{"compound": "PdPtTe2Se2", "space_group": "P2/m", "system": "on the lattice of PdNiTe2Se2", "method": "LDA", "electronic DOS in a window of about ±0.2 eV centered on the Fermi energy [states/eV per atom]": 0.427}
{"compound": "2H-Ag", "system": "+0.75% isotropic strain within the (0001) plane", "method": "EAM (force field)", "lowest optical-branch frequency at the BZ center (negative for an imaginary mode) [cm⁻¹]": 79.77}